Calculated properties

HSE06 gives SnSi₂Ge₂ in Cm (under 0.5 GPa pressure) a lowest ω_opt(Γ) (< 0 if imaginary) of 62.95 1/cm.
PBEsol gives Ca₂NiPtGa in Imm2 (under 1.5 GPa pressure) a cell volume per atom of 19.3 Å3/atom.
RPA@r2SCAN predicts that NiAg₂ in I4/mmm has an enthalpy of formation of 0.21 eV atom⁻¹.
SevenNet-l3i5 (machine-learned potential) predicts that In5AlP4Sb2 in P3m1 (+0.75% uniaxial strain along [1-100]) has a cell volume per atom of 28.6 Å3/atom.
optB86b-vdW predicts that CaZn₃SeTe₃ in R3m (under 6 GPa pressure) has a calculated bandgap energy of 1.60 eV.
HSE06 gives TaCo in Pm3̄m (remark: not the ground state) a cell volume per atom of 14.7 Å3/atom.
r²SCAN gives AgCu₂AsO₄ in I4̄2m a cell volume per atom of 12.5 Å3/atom.
HSE06 gives Cu₂ZnSnS₂Se₂ in Fmm2 a calculated bandgap energy of 0.91 eV.
LDA predicts that Mg₂Cu₃S₄Te in R3m (uniaxially strained by +3% along [0001]) has a cell volume per atom of 20.4 Å3/atom.
MACE-MPA-0+D3(BJ) (machine-learned potential) gives dicopper tin trisulfide (Cu₂SnS₃) in Cc (uniaxially strained by -1% along [001]) a lowest ω_opt(Γ) (< 0 if imaginary) of 53.84 1/cm.
PBEsol predicts that BaSrAgBi in F4̄3m has a longitudinal acoustic velocity (polycrystalline average) of 2.936 km s⁻¹, a transverse wave speed c_T in a polycrystalline solid of 1.665 km s⁻¹ and a θ_D from elastic constants of 171.5 K.
r²SCAN gives zinc tin phosphide (ZnSnP₂) in P4̄m2 (under 8 GPa pressure) a lattice constant a of 3.889 Å, a c of 5.460 Å, a density ρ of 4.948 g/cc, a nearest-neighbor distance averaged over all atoms of 2.339 Å, a minimum first-shell coordination distance d_min of Sn of 2.458 Å and a longest Sn–neighbour distance in the first coordination sphere of 2.458 Å. When ZnSnP2 (chalcopyrite, I-42d) at ambient pressure is measured, the density is 4.52 g/cm³ (298 K, X-ray).
PBEsol predicts that La2NiGe3 in Pmm2 has an enthalpy of formation of -0.81 eV atom⁻¹.
MS2 predicts that WZr₂TiN₄ in Pmm2 has a cell volume per atom of 10.8 Å3/atom.
r²SCAN predicts that Pt₂CuAl in I4/mmm has a cell volume per atom of 13.8 Å3/atom.
SevenNet-l3i5 (machine-learned potential) predicts that Mg₂GaBiO₆ in R3 has a cell volume per atom of 11.5 Å3/atom.
r²SCAN predicts that Sr3In2As4 in C2/m has a calculated smallest valence-to-conduction band gap at the same k-point of 0.756 eV.
PBEsol predicts that CuAgCdSnS4 in I-4 has a Voigt–Reuss–Hill shear modulus of 20.22 GPa, an isotropic Young's modulus in the Voigt–Reuss–Hill (VRH) scheme of 55.23 GPa, an elastic modulus C11 of 85.45 GPa, an elastic modulus C12 of 62.92 GPa, an elastic modulus C13 of 59.66 GPa and an elastic modulus C33 of 81.53 GPa.
r2SCAN+rVV10 predicts that LiCuGa₂Se₂S₂ in C2 has an enthalpy of formation of -0.90 eV atom⁻¹.
LDA predicts that LaScCu₂ in Fm3̄m has an enthalpy of formation of -0.09 eV atom⁻¹.
optB86b-vdW+SOC gives HfFe₃Al₂ in Cmmm a total magnetic moment per atom of 0.18 μB/atom.
HSE06 predicts that CsAgO₂ in C2/c has a lowest ω_opt(Γ) (< 0 if imaginary) of 50.02 1/cm.
LDA gives Na2InAsIBr5 in P1 a cell volume per atom of 30.5 Å3/atom.
PBEsol predicts that Th₂NAsO in P3m1 ((0001) plane strained biaxially by +0.5%) (remark: doubtful) has a static dielectric constant of 25.9.
PBEsol+DMFT gives D03-ordered triiron aluminide a largest long-lived d-shell local moment in the paramagnetic state of 2.297 μ_B and a maximum equal-time d-shell moment of 2.598 μ_B.
rev-vdW-DF2 gives CsRbSrCaAs2 in Pmm2 an alloy formation enthalpy from the P4̄m2 parent compounds Rb₂SrCaAs₂ and Cs₂SrCaAs₂ of 3.308 meV/atom.
mBEEF gives WRu₃Si₄ in R3 (at the lattice parameters of WRu₃Ge₄) a mean density of states in a window of roughly ±0.2 eV centred on E_F of 0.604 states/eV per atom.
HSE06 gives AgCu₂Bi in Pmmn a lowest ω_opt(Γ) (< 0 if imaginary) of 48.10 1/cm.
PBEsol predicts that NbTaCo in Imma has a θ_D from elastic constants of 338.1 K.
PBEsol predicts that KNaPH in P3m1 (remark: without LO-TO splitting) has a highest-frequency Γ mode without LO–TO splitting of 2106 1/cm.
PBEsol gives Ta2CN in P3m1 (-3% biaxial strain in the (0001) plane) a lowest ω_opt(Γ) (< 0 if imaginary) of 66.56 1/cm.
PBEsol gives La₂Pt₄ZnAg₃ in C222 ((100) plane strained biaxially by -1%) a lowest ω_opt(Γ) (< 0 if imaginary) of 35.42 1/cm.